Calculated properties

Task: estimate the r²SCAN+rVV10 result for a shorted capacitor of wurtzite ZnO (0001) between Rh(111) electrodes (8 cation planes thick, fcc Rh strained to fit the film, abrupt single-domain model, at the interface that the polarization points toward) (remark: not checked against measurements).
Answer: areal density of contacts from the film's Zn to the electrode's Rh 25.9 per nm², shortest length of contacts from the film's Zn to the electrode's Rh 2.54 Å and mean length of contacts from the film's Zn to the electrode's Rh 2.71 Å

Q: What does one-shot HSE06 on r²SCAN+rVV10 orbitals and geometries give for a free-standing (100) film of 2 cation layers cut from body-centred tetragonal (P42/mnm) GaN (Miller indices referred to a 5.5 × 5.5 × 3.2 Å cell, clean surface) (remark: not checked against measurements; the k-mesh can miss a band edge)?
A: The ionisation energy (mean of both faces) is 6.32 eV, the electron affinity (mean of both faces) is 2.83 eV and the calculated band gap (counting any surface states) is 3.49 eV.

Q: What does ωB97X-D3(BJ) give for gaseous C3F6⁺ (doublet, cation of: hexafluoropropene)?
A: The lowest Hirshfeld spin population on one C atom is 0.02 and the highest Hirshfeld spin population on one C atom is 0.40.

Q: What does B3LYP-D4/C-PCM give for the aqueous cleavage of the Ge-H bond of Ge(GeH3)2(OH)-H (a cluster model of germanium) by water (3 further explicit waters, in pure water, direct path with no adduct) (remark: this method missed its lab check; ωB97M-V's barriers for Ge and SiGe are far above those from measured etch rates)?
A: The Gibbs energy rise at 25 °C (between the two points that set ωB97M-V's barrier) is 161.6 kJ/mol.